Computed values

Ba2RhAs (No. 38) by r²SCAN+rVV10 => Re(ε) at 633 nm 6.0, dielectric loss factor ε″ at 633 nm wavelength 16
MnAu5 (No. 123) by r²SCAN => Re(ε) at 633 nm -12, dielectric loss factor ε″ at 633 nm wavelength 6.4
HfMn2Ge2 (No. 139) by r²SCAN => Re(ε) at 633 nm 2.6, dielectric loss factor ε″ at 633 nm wavelength 18
LaAu2Zn (No. 63) by r²SCAN => Re(ε) at 633 nm -9.1, dielectric loss factor ε″ at 633 nm wavelength 13
YScGa3 (No. 63) by r²SCAN => Re(ε) at 633 nm -1.8, dielectric loss factor ε″ at 633 nm wavelength 16
Ni4GaAl (C2/m) by r²SCAN => Re(ε) at 633 nm -6.4, dielectric loss factor ε″ at 633 nm wavelength 13
CaAgIn2 (No. 63) by r²SCAN => Re(ε) at 633 nm -1.4, dielectric loss factor ε″ at 633 nm wavelength 22
YRhGe2 (No. 166) by r²SCAN => Re(ε) at 633 nm -1.7, dielectric loss factor ε″ at 633 nm wavelength 12
Sr2YIn3 (Cmmm) by r²SCAN => Re(ε) at 633 nm -6.0, dielectric loss factor ε″ at 633 nm wavelength 22
Zr6BBi2 (No. 189) by r²SCAN => Re(ε) at 633 nm 2.9, dielectric loss factor ε″ at 633 nm wavelength 21
TaCuAu4 (P4/mmm) by r²SCAN => Re(ε) at 633 nm -13, dielectric loss factor ε″ at 633 nm wavelength 15
ScTa2Al4 (No. 139) by r²SCAN => Re(ε) at 633 nm 5.6, dielectric loss factor ε″ at 633 nm wavelength 18
Mn3Pd4Ga (No. 139) by r²SCAN => Re(ε) at 633 nm 0.12, dielectric loss factor ε″ at 633 nm wavelength 23
Ti5Sn3Si (No. 193) by r²SCAN => Re(ε) at 633 nm 0.77, dielectric loss factor ε″ at 633 nm wavelength 19
ZrTi2Co2 (No. 36) by r²SCAN => Re(ε) at 633 nm 7.1, dielectric loss factor ε″ at 633 nm wavelength 26
Ca2YPt (No. 38) by r²SCAN => Re(ε) at 633 nm -9.1, dielectric loss factor ε″ at 633 nm wavelength 10
MgRh4 (No. 87) by r²SCAN => Re(ε) at 633 nm -21, dielectric loss factor ε″ at 633 nm wavelength 37
NbNiAuAl (No. 99) by r²SCAN => Re(ε) at 633 nm 3.7, dielectric loss factor ε″ at 633 nm wavelength 18
Pd2AuGa4 (No. 12) by r²SCAN => Re(ε) at 633 nm -9.4, dielectric loss factor ε″ at 633 nm wavelength 13
Ti4Mn3Co (No. 123) by r²SCAN => Re(ε) at 633 nm 7.8, dielectric loss factor ε″ at 633 nm wavelength 23
Ag2Au4Sb (I4/mmm) by r²SCAN => Re(ε) at 633 nm -13, dielectric loss factor ε″ at 633 nm wavelength 20
Rh2AuZn3 (No. 123) by r²SCAN => Re(ε) at 633 nm -6.7, dielectric loss factor ε″ at 633 nm wavelength 19
Sc3GaS2 (No. 71) by r²SCAN => Re(ε) at 633 nm 1.0, dielectric loss factor ε″ at 633 nm wavelength 14
Rh2GeSb (No. 26) by r²SCAN => Re(ε) at 633 nm 14, dielectric loss factor ε″ at 633 nm wavelength 23
Sc4Ru2ZnGa (No. 166) by r²SCAN => Re(ε) at 633 nm 6.5, dielectric loss factor ε″ at 633 nm wavelength 12
Ca4PtAg (P4/mmm) by r²SCAN => Re(ε) at 633 nm -14, dielectric loss factor ε″ at 633 nm wavelength 13
Pt9CuIn2 (No. 123) by r²SCAN => Re(ε) at 633 nm -10, dielectric loss factor ε″ at 633 nm wavelength 30
FeRh4Zn2Ga (No. 123) by r²SCAN => Re(ε) at 633 nm 2.2, dielectric loss factor ε″ at 633 nm wavelength 24
CuAu2Al2 (No. 59) by r²SCAN => Re(ε) at 633 nm -12, dielectric loss factor ε″ at 633 nm wavelength 6.4
Sc2MoGa5 (I4mm) by r²SCAN => Re(ε) at 633 nm 7.8, dielectric loss factor ε″ at 633 nm wavelength 23
Ti2V3Mo4 (P-3m1) by r²SCAN => Re(ε) at 633 nm -1.2, dielectric loss factor ε″ at 633 nm wavelength 29
MgCuAgAu (F-43m) by r²SCAN => Re(ε) at 633 nm -16, dielectric loss factor ε″ at 633 nm wavelength 2.3